Calculated properties

formula; space group; case; method; remark; result
theta-Al2O3; -; Hf–N complex (HfAl–NO), charge -1, spin 1/2, on the Al site with 6 O at a mean 1.93 Å and the O site with 4 Al at a mean 1.93 Å, about Cs symmetry, nucleus: O with 3 Al at 1.78 to 1.83 Å, 3.2 Å from the atom with the most spin; HSE06; -; "isotropic part of the ¹⁷O hyperfine tensor -107 MHz; uniaxial hyperfine constant b of the oxygen-17 nucleus (A∥ = a + 2b) -9.71 MHz; ¹⁷O nuclear quadrupole coupling e²Qq/h 3.37 MHz; EFG asymmetry (V_xx − V_yy)/V_zz 0.19; Voronoi atomic spin population ρ 0.081 electrons; s-orbital spin population in the atom's PAW sphere 0.011 electrons"
baddeleyite-type HfO2; -; Mg–Ti complex (MgHf–TiHf), charge -1, spin 1/2, about C1 symmetry, nucleus: O with 3 Hf at 2.03 to 2.16 Å, 2.9 Å from the atom with the most spin; DD-PBE0 on HSE06 geometries; this charge is never the stable one; "isotropic part of the ¹⁷O hyperfine tensor -3.97 MHz; uniaxial hyperfine constant b of the oxygen-17 nucleus (A∥ = a + 2b) -4.82 MHz; ¹⁷O nuclear quadrupole coupling e²Qq/h -0.96 MHz; Voronoi atomic spin population ρ 0.026 electrons"
monoclinic ZrO2; P21/c, No. 14; Mn on the Zr site (MnZr), charge +2, spin 1/2, about C1 symmetry, nucleus: O with 1 Mn at 2.00 Å and 3 Zr at 2.21 to 2.64 Å, 2.0 Å from the atom with the most spin; HSE06; "the ground state is unsure; may be spin-contaminated"; "isotropic part of the ¹⁷O hyperfine tensor 15.3 MHz; uniaxial hyperfine constant b of the oxygen-17 nucleus (A∥ = a + 2b) -11.0 MHz; ¹⁷O nuclear quadrupole coupling e²Qq/h -3.25 MHz; EFG asymmetry (V_xx − V_yy)/V_zz 0.63; Voronoi atomic spin population ρ -0.075 electrons; s-orbital spin population in the atom's PAW sphere -0.003 electrons"
anatase TiO2; I41/amd; Cr on Ti's site, charge +2, spin 1, about Cs symmetry, nucleus: O with 1 Cr at 1.62 Å and 2 Ti at 2.18 to 2.30 Å, 1.62 Å from the atom with the most spin; PBEsol on HSE06 geometries; "a lower, rearranged state exists; the ground state is unsure; not a gapped ground state in this method"; "isotropic part of the ¹⁷O hyperfine tensor 3.12 MHz; uniaxial hyperfine constant b of the oxygen-17 nucleus (A∥ = a + 2b) 2.23 MHz; ¹⁷O nuclear quadrupole coupling e²Qq/h 1.35 MHz; Voronoi atomic spin population ρ -0.083 electrons"
β-Ga2O3; C2/m, No. 12; K on the Ga site (KGa), charge +2, spin 2, on the Ga site with 4 O at a mean 1.84 Å, about C1 symmetry, nucleus: O with 2 Ga at 1.87 to 1.96 Å and 1 K at 2.36 Å, 3.69 Å from the atom with the most spin; PBEsol on HSE06 geometries; "a lower, rearranged state exists; the ground state is unsure"; "isotropic part of the ¹⁷O hyperfine tensor -8.47 MHz; uniaxial hyperfine constant b of the oxygen-17 nucleus (A∥ = a + 2b) -23.4 MHz; ¹⁷O nuclear quadrupole coupling e²Qq/h -8.66 MHz; Voronoi atomic spin population ρ 0.627 electrons"
HfZrO4; Pc; N on O's site next to W on Hf's site, polar orthorhombic phase, Hf and Zr in alternate (001) planes, charge 0, spin 1/2, on the O site with 2 Hf and 1 Zr at a mean 2.11 Å, about C1 symmetry, nucleus: O with 1 W at 2.01 Å, 1 Hf at 2.05 Å and 1 Zr at 2.19 Å, 2.01 Å from the atom with the most spin; r2SCAN on HSE06 geometries; in a test radical the isotropic part was over 25% off the all-electron value; "isotropic part of the ¹⁷O hyperfine tensor -2.90 MHz; uniaxial hyperfine constant b of the oxygen-17 nucleus (A∥ = a + 2b) -4.49 MHz"
HfSiO4; I41/amd; Ge on Hf's site, charge +1, spin 1/2, about C1 symmetry, nucleus: O with 1 Si at 1.67 Å and 1 Hf at 2.16 Å, with the most spin; PBEsol on HSE06 geometries; -; "isotropic part of the ¹⁷O hyperfine tensor -20.8 MHz; uniaxial hyperfine constant b of the oxygen-17 nucleus (A∥ = a + 2b) -73.6 MHz; ¹⁷O nuclear quadrupole coupling e²Qq/h -7.00 MHz; Voronoi atomic spin population ρ 0.481 electrons"